DFT results

Compound, Space group, System, Functional, Remark, Result
CuSr(112̄0), R3̄m, 8.5 Å thin film, optB88-vdW, doubtful: it includes the strain energy of another functional's geometry, surface energy 0.67 J/m²
MgCaS₂(001), Cmcm, 16.4 Å thin film, PBEsol+D3(BJ), doubtful: it includes the strain energy of another functional's geometry, surface energy 0.62 J/m²
HfTiNb4Ga6, C2/m, -, HSE06, -, volume 16.5 Å³ per atom
PuOs2Si2, I4/mmm, "(100) surface, 8.2 Å film", GGA-PBEsol, -, net moment 1.01 μB per atom
GaLiSi(110), F4̄3m, 10.3 Å thin film, r2SCAN+D3(BJ)-ATM+SOC, -, computed band gap 0.00 eV
Ga₂MnMg₆, -, "(101̄0) surface slab, ~14 Å thick, indexed on the ordered crystal's axes, outermost Ga replaced by Sn", BEEF-vdW, -, density of states within about 0.2 eV of the Fermi level 0.596 states/eV per atom; spin polarisation near the Fermi level -30.46 %; largest spin moment on one atom 3.177 μB
Al₃Fe₄Ta, P4/mmm, -, PET-OMat-S (machine-learned potential), without LO-TO splitting, top optical phonon 355 cm⁻¹
PtK₃H₅, P4/mbm, "Fe_Pt, 1 of 4 replaced", SCAN, -, net spin moment of the cell 2 μB; largest spin moment on one atom 1.956 μB
AuRb₄ICl₂, P2/m, "V_I⁰, 32-atom supercell", r²SCAN, -, net spin moment of the cell 1 μB; largest spin moment on one atom 0.018 μB
La2ScFeO6, P-1, "neutral O vacancy (site 2 of 3), 30-atom cell", GGA-PBEsol, not the ground state, net spin moment of the cell 13 μB; largest spin moment on one atom 3.692 μB
Ta2Mo5C3N4, P-6m2, "B substituting for C (next to 3 Mo and 3 Ta), 16.7% B", r2SCAN+SOC, -, density of states within about 0.4 eV of the Fermi level 0.441 states/eV per atom
TaHfCN(112̄0), P3m1, 6.2 Å thin film, HSE06, doubtful: it includes the strain energy of another functional's geometry, surface energy 3.26 J/m²